Computed values

Within r²SCAN+rVV10, a surface O atom (bonded to H and Si, and to La of the adsorbate; 0.1 Å above the adsorbate-free surface's top heavy atom) beside intact adsorbed LaCp3 on (101) surface of α-cristobalite SiO2 with a single-silanol density of 4.9 nm⁻² (areal coverage of 0.61 per square nanometer) is found to have a bond length O-H of 0.97 Å, a bond length O-Si of 1.64 Å and a bond length O-La (to the adsorbate) of 2.64 Å.

Within DFT (r2SCAN), an O atom (bonded to 2 In and 1 Ga; 3.86 Å from the defect) at an O vacancy holding one H (charge -1; as H on metal; the missing O was bonded to 2 In and 1 Ga; nearest metals In at 1.9 Å, Ga at 1.9 Å, In at 2.1 Å, Zn at 3.9 Å and Zn at 3.9 Å) in amorphous InGaZnO4 of low density (5.53 g/cm³) (remark: not checked against measurements; a learned potential made the glass; metals trap two of the electrons, and in HSE06 such forms are almost never as stable as charge +1; without the cell's charged background, about 0.2 eV higher per unit of positive charge; with the core hole its sign may differ) is found to have an initial-state O 1s binding-energy shift (relative to its element's mean in the defect-free film) of -0.55 eV and an initial-state O 1s binding-energy shift (relative to the same atom without the defect) of -0.27 eV.

Within rev-vdW-DF2, H2* + Cl* → HCl* + H* on Ru(0001) (6.9 Cl/nm² precoverage) (slab cell with a surface area of 1.02 nm²) (remark: this method missed its lab check on clean surfaces' barriers; an adsorbed state may be short-lived) is found to have a reverse activation barrier from the separately adsorbed products of 0.84 eV.

Within ωB97M-V/SMD//B3LYP-D4, the HF-facilitated splitting of the Si–N linkage of Si(NH2)2F-NHSiH3 (a molecular model of silicon nitride) by water in aqueous media (3 additional explicit H₂O, etchant at 1 mol L⁻¹, associative reaction path) (remark: this method missed its lab check) is found to have an electronic energy of the sixth intermediate relative to the separated reactants (adduct) of -154.6 kJ/mol, an electronic energy of the seventh transition state relative to the separated reactants (Si-N breaks) of -131.5 kJ/mol and an electronic energy of the product complex relative to the separated reactants of -161.2 kJ/mol.

In3S4 (indium sulfide) (Fd-3m) (r2SCAN-relaxed structure) was studied in HSE06 + Boltzmann transport with a constant relaxation time (remark: the same calculation in r2SCAN missed its lab check on Hall coefficients for a constant mean free path), where its ordinary weak-field Hall coefficient at 295 K (negative if electron-like) equals -7.99 ×10⁻¹⁰ m³/C.

gaseous [AlCl2(NMe2)]2 was studied in PBE0-D3(BJ), where its dipole moment equals 1.30 D, its HOMO energy equals -8.56 eV, its theoretical HOMO-LUMO gap equals 7.99 eV, its zero-point energy equals 462.3 kJ/mol, its standard entropy at 298 K equals 542 J/(mol K) and its harmonic wavenumber of the strongest infrared band equals 597 cm-1.

Within transition-state theory on optB88-vdW//r²SCAN+rVV10, the reaction [C3H4F3S]* + MoO2Cl2 → Cl* + [C3H4F3S]MoO2Cl at a full inhibitor layer of CF3C2H4SH (bound by CF3C2H4SH + OH* → C3H4SF3* + H2O; 2.7 per nm²) on amorphous Al2O3 with 7.2 OH per nm² (1.11 nm² cell, gas at 10 Pa) (remark: not checked against measurements; no saddle was found; one patch of a glass that a learned potential made; the products lie above the transition state; the slab has a lower form; with estimated vibrations) is found to have a log10 of the reaction probability per collision (400 °C) of 0.0.

the gas-phase reaction Li(dmamp) → Li + dmamp (dmamp: 1-dimethylamino-2-methyl-2-propoxo) was studied in CCSD(T)//PBE0-D3(BJ) (remark: not checked against measurements; the program warned about an electronic state), where its bond dissociation enthalpy at 298 K equals 429.2 kJ/mol.

The initial uptake of tricarbonyl(1,3-cyclohexadiene)ruthenium after the inhibitor bis(dimethylamino)dimethylsilane (100 Pa; a full layer wherever it stays) on bare Cu(111) versus methylated amorphous SiO2 (a model of SiOCH), with 2.8 Si-CH3 and 1.4 OH per nm² (P_prec = 10 Pa) was studied in transition-state theory on r²SCAN+rVV10 (no better than guessing on published processes) (remark: this method missed its lab check on sticking probabilities; first steps on ideal surfaces, not a film's selectivity; one patch of a glass that a learned potential made; the limits are for a further step that takes 1 s or no time; the slab may have a lower form; this approach missed its lab check on selectivity; uptake on SiOCH may be too high), where its lower limit of log10 of the uptake rate on Cu(111) over that on SiOCH (350 °C) equals 13.9 and its upper limit of log10 of the uptake rate on Cu(111) over that on SiOCH (350 °C) equals 16.4.

Within RPBE//rev-vdW-DF2, CH3CCHC(CH3)O on the Al/Ni-terminated (110) surface of NiAl (remark: the same calculation in rev-vdW-DF2 missed its lab check) is found to have a formation energy (against CH4(g), H2O(g) and H2(g)) of 6.86 eV.

Within HSE06 on r²SCAN geometries, an O atom (bonded to 4 In; 3.34 Å from the defect) at interstitial H (charge -1; as H on metal; nearest metals In at 1.9 Å, In at 2.0 Å, In at 2.8 Å, In at 2.8 Å and In at 3.3 Å) in amorphous In2O3 (remark: such values missed their lab check; a learned potential made the glass; usually not the lowest form at this charge) is found to have a quadrupole coupling C_Q of ¹⁷O of 2.20 MHz.

Within one-shot HSE06 on r²SCAN+rVV10 orbitals and geometries, an unsupported 8-cation-layer (110) slab cleaved from ferroelectric o-Hf0.5Zr0.5O2 (Pca21) (polarization along c, alternating Hf and Zr planes, 2 O per 37 Å² cell on each surface replaced by 2 F each) (remark: not checked against measurements; the k-mesh can miss a band edge) is found to have an ionisation energy (mean of both faces) of 10.44 eV, an electron affinity (mean of both faces) of 4.48 eV and a theoretical band gap (counting any surface states) of 5.96 eV.

Within r²SCAN+rVV10//rev-vdW-DF2, the SiHN(CH3)2 adsorbate on the Si termination of hexagonal MoSi2(10-11) (remark: the same calculation in rev-vdW-DF2 missed its lab check) is found to have a formation energy (against CH4(g), NH3(g), SiH4(g) and H2(g)) of 0.12 eV.

The reaction [C11H19O2]* + RuO4 → [C11H19O2]O2RuO2* at a full inhibitor layer of 2,2,6,6-tetramethyl-3,5-heptanedione (enol) (bound by Hthd + NH2* → C11H19O2* + NH3; 1.7 per nm²) on amorphous Si3N4 with 4.3 NH2 and 4.3 NH per nm² (1.16 nm² cell, gas at 10 Pa) was studied in transition-state theory on optB88-vdW//r²SCAN+rVV10 (remark: not checked against measurements; its edge-sharing tetrahedra may be unusually reactive; its electronic state is in doubt; one patch of a glass that a learned potential made; the product can fall back, so it assumes a further step that takes 1 s; the slab has a lower form; with estimated vibrations), where its log10 of the net rate per site in s⁻¹, ignoring competing reactions (150 °C) equals -7.7, its log10 of the net rate per site in s⁻¹, ignoring competing reactions (250 °C) equals -8.8 and its log10 of the net rate per site in s⁻¹, ignoring competing reactions (350 °C) equals -9.5.

Within rev-vdW-DF2, the reaction SiCH3* + H* → CH4* + Si* on Si-terminated ZrSi2(021) (axes c < a < b) (remark: not checked against measurements) is found to have a reaction energy (each species adsorbed separately) of 0.59 eV.

Within hybrid DFT (HSE06), a germanium dangling bond back-bonded to three oxygen atoms near the interface of GeO2 with Ge(001) (3.7 Å into the amorphous GeO2 from interface 2, total charge 0, reaction: Ge-H + H2O → Ge-OH + H2) (remark: one path at one site in one model; the products have a lower arrangement; not checked against measurements) is found to have an energy of the final state relative to the neutral passivated site alone and H2O in the gas of 0.31 eV.